First-principles data

Crystal; System; Functional; Remark; N-Hf distance at the transition state, a bond that the reaction breaks, longer of two [Å]; Lower bound on the barrier's imaginary frequency along the reaction coordinate at the transition state [cm-1]
aminated monoclinic HfO2 (001), bearing 3.8 bridging NH2 per nm² and 3.8 bridging OH per nm²; etch step *Hf + *NH2 + HF(g) + H2O(g) → *Hf-F + H2O(g) + NH3(g) (HF turning NH2 into NH3, with H2O as the proton's relay), A = 1.06 nm² per surface cell; r²SCAN+rVV10; the surface is metastable, as it has a lower form; 2.51; 307